DFT results

We ran r2SCAN with HSE06 band edges on a Mg-for-Dy substitution in Dy3CuGeSe7 (P63, No. 173) (in the growth that favours it most) (remark: further charges may be stable) and found that its midgap formation energy is 0.74 eV. When the (10-4) surface of CaAlF5 (P21/c) (ending in 2 F over CaAlF, from the bulk band edges) is calculated with r2SCAN, the ionization energy is 8.76 eV.